Computed values

Formula & Symmetry & System & Theory & Result \\
\hline
Cd3PClI2 & Pm & - & DFT (r2SCAN) & volume per atom 34.2 Å^3/atom \\
MgCdHg3S5 & R3m & -4.5% biaxial strain in the (10-10) plane, other dimensions held & hybrid DFT (HSE06) & calculated direct gap E_g,dir 1.235 eV \\